DFT results

1. MoO3 (molybdenum oxide) (space group Pnna, no. 52), neutral interstitial O, supercell of 32 atoms, under molybdenum-rich conditions: PBE (remark: doubtful: it includes the strain energy of another functional's geometry) formation enthalpy 4.20 eV
2. H2 K1 Na1 S2 (space group Pm, no. 6), neutral H-site vacancy (site 2 of 2), 36-atom supercell, referenced to the pure elements: PBE formation enthalpy 1.55 eV
3. HgBa2CuO4 (mercury barium copper oxide) (space group P4/mmm, no. 123), neutral interstitial O, 32-atom supercell, referenced to the pure elements: SevenNet-l3i5 (machine-learned potential) formation enthalpy 0.41 eV
4. ZrO2 (space group P42/nmc), neutral Li interstitial, 24-atom cell, O-rich: MACE-MPA-0+D3(BJ) (machine-learned potential) formation enthalpy 0.77 eV
5. HfSn3O8 (hafnium tin oxide) (space group C222, no. 21), neutral Sn-site vacancy (site 2 of 2), 36-atom supercell, referenced to the pure elements: r²SCAN+rVV10 (remark: doubtful: it includes the strain energy of another functional's geometry) formation enthalpy 12.79 eV
6. Ti-Ta-Al compound TiTaAl6 (space group Cmmm, no. 65), neutral N interstitial, 32-atom supercell, referenced to the pure elements: rSCAN (remark: doubtful: it includes the strain energy of another functional's geometry) formation enthalpy -0.13 eV
7. NbWTe4 (niobium tungsten telluride) (space group P-6m2, no. 187), neutral H interstitial, 24-atom supercell, referenced to the pure elements: rev-vdW-DF2 formation enthalpy -0.89 eV
8. As2 Cu4 P2 Ti1 (space group P4/mmm, no. 123), neutral As on the Ti site, 36-atom supercell, referenced to the pure elements: PBEsol formation enthalpy 3.69 eV
9. NiAs-type MnTe, neutral Te-site vacancy, supercell of 36 atoms, under manganese-rich conditions: PET-OMat-S (machine-learned potential) (remark: doubtful: it relaxed to a cell whose proportions differ from the given one's by over 8%) formation enthalpy 1.83 eV
10. ordered InP0.5As0.5 (space group P-4m2, no. 115), neutral P-site vacancy, 32-atom supercell, referenced to the pure elements: revPBE (remark: doubtful: it includes the strain energy of another functional's geometry) formation enthalpy 2.38 eV
11. Al1 As2 Ga4 Sb3 (space group R3m, no. 160), neutral Ga-site vacancy (site 1 of 4), 30-atom supercell, referenced to the pure elements: r2SCAN (remark: doubtful: it includes the strain energy of another functional's geometry) formation enthalpy 3.15 eV
12. Hf2ZrC3 (hafnium zirconium carbide) (space group P-3m1, no. 164), neutral Zr-site vacancy, 24-atom supercell, referenced to the pure elements: SevenNet-l3i5 (machine-learned potential) formation enthalpy 8.20 eV
13. ordered Ga0.5Al0.5N (space group R3m, no. 160), neutral N-site vacancy (next to 3 Al and 1 Ga), 28-atom supercell, referenced to the pure elements: PET-OMat-S (machine-learned potential) formation enthalpy 4.06 eV
14. In2PSb (space group P3m1), neutral Sb-on-In antisite (next to 1 P and 3 Sb), 36-atom cell, from the pure elements: SCAN (remark: doubtful: it includes the strain energy of another functional's geometry) formation enthalpy 1.61 eV
15. Ag-Ga compound AgGa2 (space group P4/mmm, no. 123), neutral H interstitial, supercell of 24 atoms, under gallium-rich conditions: RPBE (remark: doubtful: it includes the strain energy of another functional's geometry) formation enthalpy 0.99 eV
16. TiNi5 (space group F-43m), neutral Ni-on-Ti antisite, 24-atom cell, Ni-rich: PET-OMat-S (machine-learned potential) formation enthalpy 1.52 eV
17. Ta5Ge3 (space group Fmmm), neutral Ta vacancy (11-fold site), 32-atom cell, Ta-rich: MACE-MPA-0 (machine-learned potential) formation enthalpy 2.10 eV
18. N2 Se1 Th2 (space group I4/mmm, no. 139), neutral Se-site vacancy, 25-atom supercell, referenced to the pure elements: MACE-MPA-0+D3(BJ) (machine-learned potential) formation enthalpy 3.72 eV
19. Al3 As5 In3 P1 (space group P3m1, no. 156), neutral As on the In site (site 3 of 3), 36-atom supercell, referenced to the pure elements: LDA formation enthalpy 1.47 eV
20. SrMg2FeH8 (strontium magnesium iron hydride) (space group P-3m1, no. 164), neutral H-site vacancy (next to 1 Fe), 36-atom supercell, referenced to the pure elements: MACE-MPA-0 (machine-learned potential) formation enthalpy 1.00 eV
21. PtTe2 (space group P-3m1), neutral Pt interstitial, 27-atom cell, Te-rich: PBE+D3(BJ) (remark: doubtful) formation enthalpy 2.33 eV
22. Pb3CdTe4 (lead cadmium telluride) (space group R-3m, no. 166), neutral Pb on the Te site (next to 6 Pb), 32-atom supercell, referenced to the pure elements: PBEsol (remark: doubtful) formation enthalpy 2.05 eV
23. lautite (CuAsS) (space group Pnma, no. 62), neutral Ar interstitial, 24-atom supercell, referenced to the pure elements: PBEsol formation enthalpy 3.22 eV
24. marcasite FeTe2 (space group Pnnm), neutral Fe vacancy, 24-atom cell, Fe-rich: PET-OMat-S (machine-learned potential) formation enthalpy 0.99 eV
25. Mg3MnTe4 (magnesium manganese telluride) (space group P-4m2, no. 115), neutral interstitial Mg, 32-atom supercell, referenced to the pure elements: PBE formation enthalpy 0.69 eV
26. CuPt-ordered In0.5Ga0.5P, neutral Li interstitial, 28-atom supercell, referenced to the pure elements: WC (remark: doubtful: it includes the strain energy of another functional's geometry) formation enthalpy 0.08 eV
27. Li-Ag compound Li3Ag (space group Fm-3m, no. 225), neutral Ag-site vacancy, supercell of 32 atoms, under silver-rich conditions: PBE+D3(BJ) (remark: doubtful: it includes the strain energy of another functional's geometry) formation enthalpy 1.21 eV
28. Ru-Cu-Al compound RuCuAl (space group Fmmm, no. 69), neutral Cu-site vacancy, 24-atom supercell, referenced to the pure elements: r²SCAN+SOC (remark: doubtful: it includes the strain energy of another functional's geometry) formation enthalpy 0.87 eV
29. hexagonal tungsten bronze-type AlF3, neutral F-site vacancy (site 1 of 4), supercell of 24 atoms, under fluorine-rich conditions: LDA (remark: doubtful: it includes the strain energy of another functional's geometry) formation enthalpy 7.25 eV
30. ordered SnS1.5Se0.5 (space group P3m1, no. 156), neutral H interstitial, 24-atom supercell, referenced to the pure elements: r²SCAN+D3(BJ) (remark: doubtful: it includes the strain energy of another functional's geometry) formation enthalpy 0.77 eV
31. Au-Be compound AuBe (space group P213, no. 198), neutral Be on the Au site, supercell of 32 atoms, under beryllium-rich conditions: PBEsol formation enthalpy 0.30 eV
32. BaAg2TiS4 (barium silver titanium sulfide) (space group I222, no. 23), neutral Ti-site vacancy, 32-atom supercell, referenced to the pure elements: PET-OMat-S (machine-learned potential) formation enthalpy 6.57 eV